Simulation summary

Crystal, Space group, Case, Method, Remark, ⁷³Ge Fermi contact hyperfine interaction [MHz], ⁷³Ge dipolar hyperfine constant T (A∥ = a_iso + 2T) [MHz]
diamond-cubic Ge, Fd-3m, "bismuth-vacancy complex, at the measured lattice, charge 0, spin 1/2, about Cs symmetry, nucleus: Ge with 3 Ge at 2.47 to 2.50 Å, with the most spin, mean of 2 alike", DD-PBE0 on HSE06 geometries, "probably depends on the cell's size; sensitive to the k-mesh; rough, as it's sensitive to the k-mesh; the isotropic part lacks core polarization", -80.0, -6.45
wurtzite GaN, P6_3mc, "pair made of germanium substituting for gallium and cadmium substituting for gallium, charge +1, spin 1/2, about C1 symmetry, nucleus: Ge with 4 N at 1.83 to 1.89 Å, part of the defect, 3.92 Å from the atom with the most spin", DD-PBE0 on HSE06 geometries, the isotropic part lacks core polarization, 0.84, -0.03
argutite (GeO2), -, "rhodium substituting for germanium, charge 0, spin 1/2, about D2h symmetry, nucleus: Ge with 6 O at 1.88 to 1.91 Å, 3.44 Å from the atom with the most spin, mean of 4 alike", r2SCAN on HSE06 geometries, the isotropic part lacks core polarization, 0.83, -0.04
wurtzite AlN, P6_3mc, "pair made of interstitial nitrogen and germanium substituting for aluminum, charge -1, spin 1/2, about Cs symmetry, nucleus: Ge with 4 N at 1.79 to 2.03 Å, part of the defect and with the most spin", r2SCAN on HSE06 geometries, this charge is never the stable one; the isotropic part lacks core polarization, -393, -13.9
zinc-blende SiGe, F-43m, "Au on Si's site, an ordered alloy, charge 0, spin 1/2, about Cs symmetry, nucleus: Ge with 3 Si at 2.35 to 2.43 Å and 1 Au at 2.47 Å, 3.9 Å from the atom with the most spin", PBEsol on HSE06 geometries, "not the lowest state that a search found; the ground state is unsure; sensitive to the k-mesh; rough, as it's sensitive to the k-mesh; the isotropic part lacks core polarization", 4.38, 0.78
α-quartz O2Si, P3_221, "pair made of the sodium interstitial and germanium substituting for silicon, charge 0, spin 1/2, about C1 symmetry, nucleus: Ge with 4 O at 1.82 to 1.91 Å, part of the defect and with the most spin", r2SCAN on HSE06 geometries, this charge is never the stable one; the isotropic part lacks core polarization, -751, -13.7
beta-N4Si3, -, "pair made of germanium substituting for silicon and germanium substituting for silicon, charge -1, spin 1/2, about C1 symmetry, nucleus: Ge with 4 N at 1.81 to 1.83 Å, part of the defect, 3.2 Å from the atom with the most spin", HSE06, this charge is never the stable one; the isotropic part lacks core polarization, -0.04, -0.15
alpha-Al2O3, -, "pair made of yttrium substituting for aluminum and germanium substituting for aluminum, charge 0, spin 1/2, about C3 symmetry, nucleus: Ge with 6 O at 1.98 to 2.12 Å, part of the defect and with the most spin", PBEsol on HSE06 geometries, this charge is never the stable one; the isotropic part lacks core polarization, -1480, -0.27